Within PBEsol ΔSCF on r2SCAN geometries, the Hᵢ-La_Zr complex in baddeleyite (zirconium oxide) (charge -2, atom: Zr with 7 O at 1.99 to 2.33 Å and 1 H at 2.10 Å, 2.1 Å from the defect) (remark: such values missed their lab check, which had only other elements) is found to have a core-level Zr 3d binding-energy shift (relative to the perfect crystal) of -0.68 eV.
Within B2GP-PLYP-D3(BJ)//ωB97X-D3(BJ), the gas-phase dissociative ionization e⁻ + NbHEt4 → NbEt4⁺ (rearranged) + H + 2 e⁻ (remark: not checked against measurements) is found to have a thermochemical threshold energy at 0 K of 7.96 eV.
Within RPBE at r2SCAN's lattice, the Oᵢ-Zr_Y complex in cubic yttrium(III) oxide (defect charge -2, C1 point symmetry) is found to have a bond length O-Zr (at the defect) of 2.073 Å.
Within PBEsol on rescaled r2SCAN geometries, an excess fluorine atom in a-Ir₄₅Ta₅₅ (single cell, lowest-energy site, Ta neighbors at 2.13, 2.22 and 2.22 Å, no ZPE) (remark: not checked against measurements; a site's energy may be too low, if the glass itself settled; a most stable site has a host atom moved to another place, and a lower one may have been missed; a learned potential made the glass) is found to have a solution energy at the most stable site (per atom, from F2 gas) of -2.33 eV.
Within r2SCAN on r2SCAN+rVV10 geometries, a surface N atom (bonded to 2 H and Al, and to B of the adsorbate; donating 2 H bonds to N; 0.1 Å above the adsorbate-free surface's top heavy atom) beside intact adsorbed BCl3 on AlN(10-10), with one NH2 on each top Al and one H on each top N (coverage 1.08 per nm²) is found to have a Bader charge of N (ground state) of -1.72 e and a Bader charge of N (with the core hole, counting its charge) of -1.53 e.
Within r2SCAN+rVV10, a RuAl(110)/Pca2_1-Hf₀.₅Zr₀.₅O₂(001)/RuAl(110) heterostructure under short-circuit boundary conditions (8 cation planes thick, ordered alloy, CsCl-type RuAl strained to fit the film, abrupt single-domain model, polarization counted from cubic fluorite, with 1/2 O removed for each outermost cation at its top interface, polarized toward the top interface, at the interface that the polarization points away from) (remark: not checked against measurements) is found to have an areal density of contacts from the film's O to the electrode's Al of 7.6 per nm², a shortest length of contacts from the film's O to the electrode's Al of 1.83 Å, a mean length of contacts from the film's O to the electrode's Al of 1.86 Å, an areal density of contacts from the film's O to the electrode's Ru of 11.4 per nm², a shortest length of contacts from the film's O to the electrode's Ru of 2.14 Å and a mean length of contacts from the film's O to the electrode's Ru of 2.22 Å.
Si–Si bond scission by HF₂⁻ in water for the silicon model cluster SiF₃–SiH(SiH₃)₂ (3 extra explicit H2O, [etchant] = 1 M, associative pathway) was studied in ωB97M-V/C-PCM//B3LYP-D4 (remark: this method missed its lab check; in ωB97M-V/SMD it lies below a neighboring minimum, so is no barrier from that side), where its Gibbs energy of the first transition state relative to the separated reactants (Si-F forms and H transfer, 25 °C) equals 26.3 kJ/mol.
Within ωB97M-V/SMD//B3LYP-D4, the aqueous cleavage of the Si-O bond of Si(CH3)(OH)2-OSiH3 (a cluster model of a low-k organosilicate) by HF2⁻ (no further explicit waters, etchant at 1 mol/L, associative path) (remark: this method missed its lab check; the change with temperature is unreliable; with so few waters the barrier may be far off) is found to have a Gibbs energy barrier at 80 °C (largest rise from the reactants or any minimum reached first) of 44.6 kJ/mol and a log10 of the Eyring rate per bond in s⁻¹ (80 °C, 1 mol/L of etchant) of 6.3.
The recoil ejection of SiH2 from the surface of initially bare Si(100), with buckled dimers (p(2×2)), then modified (added HBr: 5.1 per nm²) (kick along the outward normal to the group SiH2 as a whole, which has 2 Si-Si bonds to the surface and whose Si lies 2.05 Å below the highest atom, 1.18 nm² cell at 0 K) was studied in PBEsol on r2SCAN geometries (remark: the same calculation in r2SCAN missed its lab check on differences between elements' cohesive energies), where its frozen-atom removal energy (to take neutral SiH2 far away with every atom frozen) equals 5.13 eV.
the reaction CH3CH2OH* → CH3CH2O* + H* on Rh(111) precovered with 1.3 hfac per nm² (1.57 nm² cell, hfac: hexafluoroacetylacetonate) was studied in RPBE//rev-vdW-DF2 (remark: the clean surface's cell may differ in width), where its energy of the transition state less that on the clean surface, both relative to the gas equals 0.07 eV.
H-decorated O vacancy near the interface of amorphous HfO₂ on amorphous Al₂O₃ (1.9 Å into the a-Al₂O₃ from interface 1) was studied in r2SCAN meta-GGA (remark: one site in one model; shallow levels aren't counted; the passivant doesn't stay bonded at the defect), where its stable charge with the Fermi level at the VBM of amorphous HfO2 equals 3 e and its stable charge with the Fermi level at the CBM of amorphous HfO2 equals 1 e.
SiCl₂F* → SiClF* + Cl* on Si-terminated HfSi(210) (b < c < a) was studied in optB88-vdW//rev-vdW-DF2 (remark: not checked against measurements), where its reaction energy (each species adsorbed separately) equals -0.08 eV.
Within r2SCAN meta-GGA, an In atom (bonded to 6 O; 2.76 Å from the defect) at interstitial H (charge -1; as a hydroxyl; nearest metals In at 2.6 Å, In at 2.6 Å, In at 2.7 Å, In at 2.8 Å and In at 3.1 Å) in amorphous mixed oxide of indium, gallium and zinc in the atomic proportions 10:1:1 (remark: such values missed their lab check, which had only other elements; a learned potential made the glass; it may ionize in a larger cell; metals trap two of the electrons, and in HSE06 such forms are almost never as stable as charge +1) is found to have a quadrupole coupling C_Q of ¹¹⁵In of -104 MHz and a field-gradient asymmetry η of 0.88.
Within rev-vdW-DF2, SiH3SiHSiH3 adsorbed on Ru/Si-terminated CsCl-type RuSi(110) precovered with 7.2 Cl per nm² (0.97 nm² cell) (remark: this method missed its lab check on clean surfaces; the surface itself rearranges; the layer rearranges into a higher form than its reference, and a lower one may exist; an adsorbate has partly split; an adsorbed state may be short-lived) is found to have a formation energy (against SiH4(g) and H2(g)) of -1.77 eV.
Within r2SCAN meta-GGA, La/Mo co-substituted Pca2₁ Hf₀.₅Zr₀.₅O₂ (La on 12.5% of cation sites, Mo on 6.25% of cation sites) (unstressed, one Hf₁₃Zr₁₃La₄Mo₂O₆₄ special quasi-random structure, single-domain, long axis labelled 1, positive 3 along the polarization relative to the fluorite parent phase) (remark: not checked against measurements; uncertain, as one strain is very soft) is found to have a piezoelectric constant d33 of -3.8 pm/V, a piezoelectric constant d31 of -14.1 pm/V, a piezoelectric constant d32 of 1.1 pm/V, a piezoelectric constant d15 of -7.7 pm/V and a piezoelectric constant d24 of 8.2 pm/V.
Within one-shot HSE06 on r2SCAN+rVV10 orbitals and geometries, a free-standing (100) film of 6 cation layers cut from polar orthorhombic (Pca21) Hf0.5Zr0.5O2 (polar axis c, Hf and Zr in alternate planes, 1×2 cell, bare, doped with 2 Lu for Hf and 1 O vacancy per 51 Å² cell, dopants in the outermost cation layer at the face with the lower vacuum level before doping) (remark: not checked against measurements; the doped film is only metastable) is found to have a solution energy (taking up bixbyite Lu2O3 and giving off monoclinic HfO2) of 0.232 eV per Lu.
Within DD-RSH-CAM, an Agᵢ center in cubic Al₃InP₄ (P4̄3m, cubic) (alloy with an ordered atomic arrangement) is found to have a distance from the Ag atom to its nearest neighbour, P (charge +1) of 2.53 Å and a distance from the Ag atom to its nearest neighbour, P (charge -1) of 2.44 Å.
Within HSE06 hybrid DFT, a Bi_Si center in beta-silicon nitride (P6₃/m, hexagonal) (q = -2, S = 1/2, approximate Cs symmetry) is found to have a net spin on all the Bi atoms of 0.49 electrons, a net spin on all the N atoms of 0.42 electrons and a net spin on all the Si atoms of 0.09 electrons.
One Ne atom in amorphous MgAl2O4 (at one cell's lowest site, centred 2.49 Å from the nearest atom of the undisturbed glass, closest contact Ne to Mg 2.50 Å, at rest) was studied in r2SCAN+rVV10 (remark: a learned potential made the glass), where its Bader charge of Ne equals -0.04 e, its largest displacement of an atom of the glass equals 0.04 Å and its strain energy of the glass equals 0.01 eV.
A Zn atom (bonded to 4 O at 1.96 to 2.06 Å) (the highest in coupling of 3 such) in amorphous Ga-Zn mixed oxide with a molar Ga-to-Zn ratio of 1:5 (pristine structure from quench run 4) was studied in r2SCAN meta-GGA (remark: such values missed their lab check; a learned potential made the glass), where its quadrupole coupling C_Q of ⁶⁷Zn equals 22.4 MHz and its field-gradient asymmetry η equals 0.45.
Within HSE06 ΔSCF, an O atom (bonded to 1 H at 0.97 Å and 2 Hf at 2.03 to 2.18 Å; bonded to the added H; 0.1 Å into the monoclinic HfO2 from the interface) at an O vacancy with added 2 H (charge +4; 0.5 Å into the amorphous SiO2 from the interface) in a stack of interface model of monoclinic HfO₂(001) on a-SiO₂ (remark: atoms' shifts narrowly missed their lab check; one small model of the interface; atoms move off their sites; the passivant doesn't stay bonded at the defect) is found to have a core-level O 1s binding-energy shift (relative to the mean line inside the monoclinic HfO2 without the defect) of 2.97 eV.
the gas-phase dissociative ionization e⁻ + Y(EtCp) → Y⁺ + EtCp + 2 e⁻ was studied in CCSD(T)//ωB97X-D3(BJ) (remark: not checked against measurements; a ground state's spin is unsure), where its thermochemical threshold energy at 0 K equals 10.35 eV.
Within DD-r2SCAN + one-dimensional multiphonon theory with HSE06 coupling, the Lu_Hf-In_Hf complex in monoclinic hafnium dioxide (P2₁/c, monoclinic) (overall spin moment 1 μB when the defect charge is -1, 0 μB when it is -2, metastable arrangement when it is -1) (remark: one charge is never the lowest (negative U); the pair isn't bound at some charges; the host also self-traps holes; from an extrapolated curve; near or past the s-wave limit, so it only shows fast capture; such values missed their lab check badly, and real capture can be far faster) is found to have a direct multiphonon capture cross-section at 300 K (hole capture at charge -2) of 6e-12 cm².
Within rev-vdW-DF2, Al(C₂H₅)Cl(ads) → AlCl(ads) + C₂H₅(ads) on mixed-terminated (Al/Ru) RuAl(110) (remark: an earlier saddle may be higher) is found to have a Al-C distance in the transition state (breaking bond) of 3.21 Å, a magnitude of the transition state's imaginary frequency (rigid slab) of 166 cm-1, a net Bader charge on the adsorbate in the transition state of 0.49 e and a zero-point correction to the forward barrier of -0.03 eV.
Within RPBE//r2SCAN+rVV10, the etch step HBr(g) → Br (on 1 Ti) + H (on 1 O), with the surface's Ti-F formed (HBr splitting its H-Br bond, starting over Ti and O) on fluorinated anatase TiO₂(001) carrying 4.7 atop F per square nanometre (1.28 nm² supercell) (remark: not checked against measurements; a higher saddle may lie on the way; the saddle covers only a later part of the step) is found to have an activation barrier (from the adsorbed state) of 0.53 eV, a transition-state energy (relative to the separated reactants) of 0.62 eV and an overall barrier (largest rise from any state to a later one) of 0.62 eV.
Within rev-vdW-DF2, atomic I adsorbed on Si-terminated NiSi2(111) precovered with 6.9 I per nm² (1.15 nm² cell) is found to have a shortest bond from adsorbate I to surface Si of 2.47 Å.
the reaction ZrCpCl2* + AlH3Cl* → ZrHCpCl2* + AlH2Cl* on Al-terminated D023-ZrAl3(110) was studied in r2SCAN+rVV10//rev-vdW-DF2 (remark: the same calculation in rev-vdW-DF2 missed its lab check), where its activation barrier from the separately adsorbed reactants equals 1.07 eV.
F-43m AlAs containing 3.4×10²⁰ cm⁻³ of Se_As defects (1.56% of As sites) (neutral dopants in a periodic supercell, undoped r2SCAN lattice parameters, without SOC) was studied in HSE06 on r2SCAN geometries (remark: not checked against measurements), where its Fermi level above the conduction band edge (undoped host with as many electrons in rigid bands) equals 0.224 eV and its density of states at the Fermi level (undoped host with as many electrons in rigid bands) equals 2.5e+21 per eV per cm³.
Within transition-state theory on PBEsol, an isolated titanium adatom at a B step on Ti(0001) (remark: the same calculation in r2SCAN+rVV10 missed its lab check on barriers; functionals disagree on its spin; only a scale, as the barrier is under 3 kT) is found to have a rate per path of hopping on the terrace (25 °C) of 1e+11 s⁻¹, a rate per path of hopping on the terrace (100 °C) of 1.7e+11 s⁻¹, a rate per path of hopping on the terrace (250 °C) of 3.1e+11 s⁻¹ and a rate per path of hopping on the terrace (400 °C) of 4.3e+11 s⁻¹.
Within rev-vdW-DF2, SiHCl₂* on Co/Si-terminated CoSi(100) with Si* preadsorbed at 13.7 nm⁻² (supercell area of 1.17 nm²) is found to have a shortest bond from adsorbate Si to surface Si of 2.34 Å, a Cl-Si bond length within the adsorbate of 2.07 Å and a Si-H bond length within the adsorbate of 1.49 Å.
the aqueous cleavage of the Si-N bond of Si(OH)-NH at a corner of the cage Si4(NH)6, whose other corners bear H (a cluster model of silicon nitride) by H3PO4 (3 further explicit waters, etchant at 1 mol/L, associative path) was studied in ωB97M-V/SMD//B3LYP-D4 (remark: this method missed its lab check), where its Gibbs energy of the first intermediate relative to the separated reactants (adduct, 25 °C) equals -25.7 kJ/mol, its Gibbs energy of the second intermediate relative to the separated reactants (adduct, 25 °C) equals -29.9 kJ/mol, its Gibbs energy of the second transition state relative to the separated reactants (H transfer, 25 °C) equals -27.4 kJ/mol and its Gibbs energy of the third intermediate relative to the separated reactants (adduct, 25 °C) equals -34.6 kJ/mol.
Within HSE06 hybrid DFT, an Ag_Si center in 3C-silicon carbide (3C structure, net charge +1, electron spin 1, approximate point group C3v) is found to have a net spin on all the Ag atoms of 0.28 electrons, a net spin on all the C atoms of 1.61 electrons and a net spin on all the Si atoms of 0.11 electrons.